According to PET-OMat-S (machine-learned potential), a Co substitutional on Ni in Ti3Ni (space group Pm-3n, cubic) (1 in every 8 substituted) has a ΔE_sub of 0.16 eV.
At the mBEEF level, a Sb substitutional on Bi in Pd5ZnBi (space group P4/mmm, tetragonal) (1 in every 4 substituted) shows a ΔE_sub of -0.87 eV.